formula & space group & theory & result \\
\hline
MnFePd$_{6}$ & P4/mmm & WC & magnetic moment 1.08 μB/atom \\
LaBiAl$_{2}$O$_{6}$ & R32 & LDA & electron effective mass 0.31 m_e \\